[r²SCAN] TiSn9O20 in C2/m, (10-1) surface: VBM depth below vacuum = 7.68 eV
[r2SCAN+rVV10] calcium carbide-III in #12, (111) facet: VBM depth below vacuum = 5.40 eV
[r2SCAN+rVV10] MoLiS2 in #2, (100) facet: VBM depth below vacuum = 2.35 eV
[r²SCAN] V2TiO7 in #205, (100) facet: VBM depth below vacuum = 8.82 eV